Simulation summary

RPBE ΔSCF on r2SCAN+rVV10 geometries predicts that a surface Co atom (bonded to 9 Co, and to 2 C of the adsorbate; 0.1 Å above the adsorbate-free surface's top heavy atom) beside intact adsorbed C2H4 on bare Co(0001) (coverage 1.19 per nm²) (remark: its calibration, in a metal, may not carry over; about the mean of a spin-split line) has a Co 2p3/2 BE (vs. E_F, one-point calibration to experiment) of 778.32 eV.